{"formula": "intermetallic SrMg₂Cu", "sg": "Cmcm", "xc": "DFT-PBEsol", "reflectance R at λ = 589 nm [%]": 69.67, "optical constant n at 589 nm": 2.118, "k at 589 nm": 4.268, "optical constant n at 193 nm": 0.629, "k at 193 nm": 1.250}
{"formula": "hafnium titanium phosphide HfTiP", "sg": "P6̄2m", "case": "+1% [112̄0] uniaxial strain", "xc": "LAK", "reflectance R at λ = 589 nm [%]": 61.05, "optical constant n at 589 nm": 2.994, "k at 589 nm": 3.846, "optical constant n at 193 nm": 2.318, "k at 193 nm": 1.945}
{"formula": "GaAlNSb", "sg": "P3m1", "xc": "DFT-PBEsol", "reflectance R at λ = 589 nm [%]": 25.07, "optical constant n at 589 nm": 2.163, "k at 589 nm": 1.242, "optical constant n at 193 nm": 1.225, "k at 193 nm": 2.393}
{"formula": "tin telluride Sn₃Te", "sg": "P4/mmm", "xc": "DFT-r2SCAN", "reflectance R at λ = 589 nm [%]": 78.90, "optical constant n at 589 nm": 2.566, "k at 589 nm": 5.994, "optical constant n at 193 nm": 1.100, "k at 193 nm": 2.028}